First-principles data

Compound	System	Functional	Calculated largest energy gap near the Fermi level [eV]	Calculated HOMO-LUMO gap [eV]	Cell spin magnetic moment [μB]	Maximum local spin moment [μB]
Sb2S2BrI	Se_I center in a sheet, 25% Se-doped	HSEsol	1.783	0.230	1	0.202